Simulation summary

hybrid DFT (HSE06) run on O-vacancy–2F complex near the interface of a SiO2 overlayer on GaN(1-100), 0.7 Å deep in a-SiO2, measured from interface 1 (remark: one site in one model; not checked against measurements) finished: binding energy (positive if bound) relative to 2 separate atoms of interstitial F 3.2 Å into the amorphous SiO2 (Fermi level at the VBM of GaN) = 7.85 eV, binding energy (positive if bound) relative to 2 separate atoms of interstitial F 3.2 Å into the amorphous SiO2 (Fermi level at mid-gap of GaN) = 5.14 eV, binding energy (positive if bound) relative to 2 separate atoms of interstitial F 3.2 Å into the amorphous SiO2 (Fermi level at the CBM of GaN) = 1.93 eV